crystal; space group; case; theory; remark; result; expt.
AgCd₂AlSe₄; I4̄2m, No. 121; -; r2SCAN; -; volume 26.7 Å³/atom; -
Ta2RuAl3; P63/mmc; neutral Ru vacancy, 36-atom cell, from the pure elements; MS1; doubtful: it includes the strain energy of another functional's geometry; E_f 2.74 eV; -
NbRh₂Al; P4/mmm, No. 123; Rh_{Al} (q = 0) defect, 32-atom cell; r2SCAN; -; density of electronic states g(E) within roughly 0.4 eV on either side of the Fermi level 0.633 states/eV per atom; -
Nb₄CoRu₃Al₂; C2, No. 5; -; r2SCAN; -; ΔHf -0.22 eV/atom; -
Fe6PtPdNi4; P4mm; Ag substituting for Ni (site 1 of 4), 25% Ag; PBEsol; -; "density of electronic states g(E) within roughly 0.4 eV on either side of the Fermi level 0.826 states/eV per atom; spin polarization ratio near the Fermi energy -50.61 %; total magnetic moment per cell 18.93 Bohr magnetons; max. atomic spin moment ms 2.832 Bohr magnetons"; -
MgHg4S2Se3; Imm2; -; r2SCAN; doubtful: the gap is so narrow that the bands may be crossed or inverted; calculated electronic band gap 0.13 eV; -
Sc3Ru2In3; P-62m; Ga substituting for In, 1 in 9; r2SCAN; -; substitution energy -0.05 eV; -
K₂LiAlH₆; Fm3̄m, No. 225; Zn_{Li} defect, 1 in 4; HSE06; -; "calculated maximum bandgap in the neighbourhood of the Fermi energy 2.398 eV; calculated HOMO-LUMO gap 0.000 eV"; -
TlF; Pmmn, No. 59; (010)-oriented surface, 17.8 Å film; WC; -; IP 5.49 eV; -
YInBi₂; P4/mmm, No. 123; (110)-oriented surface, 5.9 Å film; LDA; -; density of electronic states g(E) within roughly 0.2 eV on either side of the Fermi level 0.600 states/eV per atom; -
rocksalt PbSe; Fm3̄m, No. 225; Ta_{Pb} defect, 1 in 16; r2SCAN; doubtful: the moment doesn't fit the electron count, so bands are partly filled on this k-mesh; "calculated maximum bandgap in the neighbourhood of the Fermi energy 0.850 eV; calculated HOMO-LUMO gap 0.000 eV"; undoped PbSe (Fm-3m): band gap = 0.28 eV (300 K)
CoNi₃Al₃; Imm2, No. 44; (100)-oriented surface, 5.3 Å film; EAM (force field); -; specific surface energy 2.29 J/m2; -